{"formula": "reaction Rh(acac)(cod)* → Rh(cyclo[CCH2CH2CHCHCH2CH2CH])(acac)* + H* on Rh(211)", "case": "acac: acetylacetonate, cod: 1,5-cyclooctadiene", "xc": "harmonic transition-state theory on rev-vdW-DF2", "remark": "this method missed its lab check on barriers; an adsorbate's ring lies on the surface, and has nearly left its metal", "log10 of the backward rate constant in s⁻¹ (300 °C, per site at unit coverages)": 6.2}
{"formula": "conversion of adsorbed CH3OH and adsorbed fluorine into adsorbed CH3O and adsorbed HF on Ir(100)", "xc": "harmonic transition-state theory on RPBE//rev-vdW-DF2", "log10 of the backward rate constant in s⁻¹ (300 °C, per site at unit coverages)": 9.7}
{"formula": "reaction Ru(C6H6)(chd)* → Ru(cyclo[CCHCHCHCHCH])(chd)* + H* on Ru(0001) precovered with 3.8 CO per nm²", "case": "1.59 nm² cell, chd: 1,3-cyclohexadiene", "xc": "harmonic transition-state theory on optB88-vdW//rev-vdW-DF2", "remark": "the same calculation in rev-vdW-DF2 missed its lab check on clean surfaces' barriers; an adsorbate's ring lies on the surface, and has nearly left its metal", "log10 of the backward rate constant in s⁻¹ (300 °C, per site at unit coverages)": -13.8}
{"formula": "Si3H8* → SiH3SiH2SiH2* + H* over Si-terminated Mo3Si(110) in the presence of 3.7 N(CH3)2 per nm²", "case": "simulation cell of 1.35 nm² in the surface plane", "xc": "harmonic transition-state theory on r²SCAN+rVV10//rev-vdW-DF2", "remark": "the same calculation in rev-vdW-DF2 missed its lab check on clean surfaces' barriers; the layer rearranges into a higher form than its reference, and a lower one may exist; the search may have missed a lower arrangement of the layer", "log10 of the backward rate constant in s⁻¹ (300 °C, per site at unit coverages)": 7.6, "log10 of the reaction probability per collision from the gas (300 °C, if the layer doesn't block it)": 0.0}